Task: estimate the PBEsol, from the optical spectrum result for intermetallic Li5Hg3 (No. 193) (wavelength: 633, thickness: 10).
Answer: plasma energy of the free electrons 5.23 eV

Q: What does PBEsol, from the optical spectrum give for intermetallic MgCuGa (No. 194) (wavelength: 250, thickness: 10)?
A: The plasma energy of the free electrons is 7.72 eV.

Q: What does r2SCAN, from the optical spectrum give for Sn2Sb3Te2 (No. 166)?
A: The plasma energy of the free electrons is 5.88 eV.

Q: What does PBEsol, from the optical spectrum give for Ba2Ge3AsF2 (No. 99) (wavelength: 633, thickness: 10)?
A: The plasma energy of the free electrons is 4.57 eV.

Task: estimate the r2SCAN, from the optical spectrum result for HgHf2B2Te (No. 156) (wavelength: 1064, thickness: 10).
Answer: plasma energy of the free electrons 4.73 eV

Q: What does r2SCAN, from the optical spectrum give for the yttrium scandium selenide YScSe2 (No. 166)?
A: The plasma energy of the free electrons is 5.74 eV.

Task: estimate the r2SCAN, from the optical spectrum result for LiSrPt (Pnma).
Answer: plasma energy of the free electrons 3.04 eV

Task: estimate the r2SCAN+rVV10, from the optical spectrum result for Y2SeI2 (No. 164).
Answer: plasma energy of the free electrons 2.04 eV

Task: estimate the PBEsol, from the optical spectrum result for Li2PdSn2 (P-3m1) (wavelength: 633, thickness: 10).
Answer: plasma energy of the free electrons 5.19 eV

Task: estimate the r2SCAN, from the optical spectrum result for Ca2Pd2In (C2/c).
Answer: plasma energy of the free electrons 3.04 eV

Q: What does r2SCAN, from the optical spectrum give for LiCaCd (Cmcm)?
A: The plasma energy of the free electrons is 3.80 eV.

Task: estimate the r2SCAN, from the optical spectrum result for cubic perovskite SrIrO3 (Pm-3m).
Answer: plasma energy of the free electrons 3.38 eV

Q: What does r2SCAN, from the optical spectrum give for Li2Sc3O5 (C2/m)?
A: The plasma energy of the free electrons is 3.17 eV.

Task: estimate the r2SCAN, from the optical spectrum result for the magnesium nickel silicide MgNiSi (No. 62).
Answer: plasma energy of the free electrons 4.71 eV

Task: estimate the r2SCAN, from the optical spectrum result for intermetallic Nb3Au2 (No. 139).
Answer: plasma energy of the free electrons 4.25 eV

Task: estimate the r2SCAN+rVV10, from the optical spectrum result for the magnesium indium telluride MgIn2Te3 (No. 139) (wavelength: 700, thickness: 10).
Answer: plasma energy of the free electrons 5.13 eV

Q: What does r2SCAN, from the optical spectrum give for LuSeS2 (No. 63)?
A: The plasma energy of the free electrons is 7.01 eV.

Q: What does r2SCAN, from the optical spectrum give for SrMg4P (Cmcm)?
A: The plasma energy of the free electrons is 4.13 eV.

Q: What does PBEsol, from the optical spectrum give for the yttrium magnesium telluride Y2MgTe2 (No. 129) (wavelength: 633, thickness: 10)?
A: The plasma energy of the free electrons is 4.01 eV.

Task: estimate the PBEsol, from the optical spectrum result for the potassium iridium boride KIrB (No. 129) (wavelength: 633, thickness: 10).
Answer: plasma energy of the free electrons 3.27 eV

Q: What does r2SCAN, from the optical spectrum give for RaNi2As2 (I4/mmm)?
A: The plasma energy of the free electrons is 4.59 eV.

Q: What does r2SCAN+rVV10, from the optical spectrum give for TaCa2ON2 (No. 164)?
A: The plasma energy of the free electrons is 3.90 eV.

Q: What does r2SCAN, from the optical spectrum give for TaS3 (P21/m)?
A: The plasma energy of the free electrons is 5.21 eV.

Task: estimate the r2SCAN+rVV10, from the optical spectrum result for TiHf3C2Cl4 (No. 156).
Answer: plasma energy of the free electrons 2.54 eV

Q: What does r2SCAN, from the optical spectrum give for the lanthanum palladium silicide LaPdSi3 (No. 107)?
A: The plasma energy of the free electrons is 4.76 eV.

Task: estimate the r2SCAN, from the optical spectrum result for intermetallic BaAg2Sn2 (No. 139).
Answer: plasma energy of the free electrons 5.15 eV

Task: estimate the r2SCAN, from the optical spectrum result for the thorium aluminum boride Th2Al2B9 (No. 139).
Answer: plasma energy of the free electrons 4.59 eV

Q: What does r2SCAN, from the optical spectrum give for the rhodium niobium selenide RhNb3Se6 (No. 182)?
A: The plasma energy of the free electrons is 1.36 eV.

Q: What does r2SCAN, from the optical spectrum give for Zr3RbC2O2 (No. 194) (wavelength: 633, thickness: 10)?
A: The plasma energy of the free electrons is 3.72 eV.

Q: What does r2SCAN, from the optical spectrum give for the lithium antimonide Li2Sb (No. 225)?
A: The plasma energy of the free electrons is 4.62 eV.

Q: What does r2SCAN, from the optical spectrum give for Sr4Cu4Cd (P-3m1)?
A: The plasma energy of the free electrons is 3.79 eV.

Task: estimate the r2SCAN, from the optical spectrum result for ScNi2Ga (Fm-3m).
Answer: plasma energy of the free electrons 5.38 eV